{"compound": "Ge2Se3", "space_group": "P-3m1, No. 164", "method": "phonons alone in PBEsol, at 300 K", "electron λ_mfp(300 K) [nm]": 4.4}
{"compound": "La3AlS6", "space_group": "Cmc2_1, No. 36", "method": "DFT (r2SCAN)", "EPC constant λ at an n-type doping level of 0.1 electrons/atom (r2SCAN)": 0.30, "logarithmic average phonon frequency ω_log at a doping of 0.1 electrons per atom in r2SCAN [meV]": 13.7, "r2SCAN-based critical temperature for superconductivity in anisotropic theory under n-type doping of 0.1 electrons per atom [K]": 0.0, "Tc at 0.1 e/atom electron doping (r2SCAN) [K]": 0.0}
{"compound": "Th4Ni2C5", "space_group": "Pmmm", "method": "DFT (r2SCAN)", "r.m.s. velocity on the Fermi surface [10⁵ m/s]": 2.93, "a-axis plasma frequency [eV]": 3.53, "plasma frequency along the b axis [eV]": 3.82, "ωp (E ∥ c) [eV]": 2.28}
{"compound": "SrCrReO6", "space_group": "P312", "method": "DFT (r2SCAN)", "K0 [GPa]": 103}
{"compound": "Sc3SbTe2", "space_group": "C2/c, No. 15", "method": "DFT (r2SCAN)", "λ⟨ω²⟩ (r2SCAN) [meV²]": 104, "logarithmic average phonon frequency ω_log in r2SCAN [meV]": 14.7}
{"compound": "Sc3MgRu4", "space_group": "Im-3m, No. 229", "method": "DFT (r2SCAN)", "D_calc [g/cm³]": 7.33, "decomposition energy (negative if stable) [meV atom⁻¹]": 97, "cohesive energy of the solid [eV atom⁻¹]": 5.23, "electronic density of states at the Fermi level N(EF) [per eV per atom]": 1.05}
{"compound": "ZrNbRh6(110) surface", "space_group": "Fm-3m, No. 225", "method": "DFT (r2SCAN)", "surface energy σ [J/m²]": 2.63}
{"compound": "Er5Si3", "space_group": "P6_3/mcm, No. 193", "method": "DFT (r2SCAN)", "electrical resistivity due to phonon scattering at 300 K in the direction of highest conductivity (r²SCAN plus any spin-orbit coupling correction) [μΩ·cm]": 107.71}
{"compound": "Ca3Ga4O9", "space_group": "Cmm2, No. 35", "method": "r2SCAN+rVV10, an upper bound", "ferroelectric switching barrier [meV atom⁻¹]": 254.4}
{"compound": "PdIn2(110) surface", "space_group": "Fm-3m, No. 225", "method": "DFT (r2SCAN)", "surface energy σ [J/m²]": 0.90}
{"compound": "YRhAl", "space_group": "Pnma, No. 62", "method": "phonons alone in PBEsol, at 300 K", "electron λ_mfp(300 K) [nm]": 4.4}
{"compound": "CoSeCl", "space_group": "C2/m, No. 12", "method": "r2SCAN+rVV10", "elastic shear modulus [GPa]": 23, "elastic modulus (E) [GPa]": 58}
{"compound": "GdCu4In", "space_group": "F-43m, No. 216", "method": "DFT (r2SCAN)", "V/N [Å3/atom]": 15.6}
{"compound": "SbTe", "space_group": "P-3m1, No. 164", "method": "r2SCAN+rVV10", "elastic shear modulus [GPa]": 22, "elastic modulus (E) [GPa]": 53}
{"compound": "Mg2PtSi", "space_group": "P63/mmc", "method": "r2SCAN, harmonic", "lowest optical phonon frequency ω_opt(Γ) in r2SCAN (< 0 if imaginary) [cm-1]": 77, "highest zone-centre mode frequency from r²SCAN, neglecting LO–TO splitting [cm-1]": 337, "softest cell-doubling zone-boundary phonon in r2SCAN (imaginary frequencies given as negative) [cm-1]": 54, "largest-magnitude imaginary frequency in the r2SCAN phonon spectrum (shown as negative, 0 if none) [cm-1]": 0, "maximum phonon frequency (r2SCAN) [cm-1]": 415, "average phonon frequency (r2SCAN) [cm-1]": 216}
{"compound": "YInSn2", "space_group": "Cmmm", "system": "(131) surface", "method": "DFT (r2SCAN)", "surface energy σ [J/m²]": 0.71}
{"compound": "RbPrTe4(113) surface", "space_group": "P4/nbm, No. 125", "method": "r2SCAN+rVV10", "surface energy σ [J/m²]": 0.48}
{"compound": "Fe7Rh", "space_group": "Im-3m, No. 229", "method": "r2SCAN+DMFT at 600 K with a fixed double counting", "DMFT-calculated visible light transmission (VLT) through a 10 nm metal layer [%]": 18, "calculated paramagnetic-state gap in the dynamical mean-field theory calculation of optical properties [eV]": 0.0, "conductivity spectral weight from 0 to 0.5 eV in DMFT, normalised to its band-theory value [%]": 59, "α(5000 nm) from DMFT [per μm]": 38.0, "DMFT reflectance at 5000 nm [%]": 88, "DMFT solar absorptance of a flat surface [%]": 28.1}
{"compound": "orthorhombic Bi2Se3", "method": "strained cells' levels (r2SCAN, without spin-orbit coupling)", "hole deformation potential [eV]": 1.8}
{"compound": "melilite-type La2Be2GeO7", "method": "hybrid DFT (HSE06)", "calculated electronic band gap [eV]": 5.95}
{"compound": "BaTb2O4", "space_group": "Pnma", "method": "hybrid DFT (HSE06)", "remark": "4f levels left out", "calculated minimum vertical gap between the valence and conduction bands [eV]": 4.73}
{"compound": "Li2ZnMnF6", "space_group": "R-3", "method": "DFT (r2SCAN)", "net spin moment [μ_B/atom]": 0.00}
{"compound": "zircon-type ScAsO4", "space_group": "I41/amd", "method": "r2SCAN, of the electrons alone, at long wavelengths", "birefringence": 0.146, "refractive index (RI)": 1.960}
{"compound": "Cd2Sn3O8", "space_group": "C2/m, No. 12", "method": "hybrid DFT (HSE06)", "calculated minimum vertical gap between the valence and conduction bands [eV]": 2.91}
{"compound": "NiMnF6", "space_group": "R-3, No. 148", "system": "start: r²SCAN", "method": "G0W0 from r2SCAN", "G0W0 quasiparticle band gap (r2SCAN starting point) [eV]": 3.82, "minimum spin-conserving direct band gap (r2SCAN+G0W0) [eV]": 4.26, "spin splitting of the conduction band edge (r2SCAN+G0W0) [eV]": 0.41, "energy separation between the spin-up and spin-down valence band maxima in single-shot GW starting from r2SCAN [eV]": 0.82}
{"compound": "Cd3I2", "space_group": "C2/m, No. 12", "method": "hybrid DFT (HSE06)", "calculated electronic band gap [eV]": 0.92}
{"compound": "Er2SiBr2", "space_group": "P-3m1", "method": "HSE06+D3", "V/N [Å3/atom]": 26.7}
{"compound": "ordered Ba0.25Sr0.75TiO3", "space_group": "P4/mmm, No. 123", "method": "the Bethe-Salpeter equation (on r2SCAN's bands)", "Bethe-Salpeter binding energy Eb of the first singlet exciton [eV]": 0.287, "exciton singlet–triplet splitting [meV]": 2.7}
{"compound": "CaO2", "space_group": "I4/mmm, No. 139", "method": "hybrid DFT (HSE06)", "calculated electronic band gap [eV]": 5.01}
{"compound": "Ac2Zn2Te", "space_group": "R-3m", "method": "r2SCAN+rVV10", "formation energy [eV atom⁻¹]": -0.93}
{"compound": "ZnCrO4", "space_group": "Cmcm", "method": "DD-r2SCANH with spin-orbit coupling", "calculated electronic band gap [eV]": 4.13}
{"compound": "BaNb2O6", "space_group": "C2221", "method": "DFT (r2SCAN)", "elastic shear modulus [GPa]": 59, "elastic modulus (E) [GPa]": 148}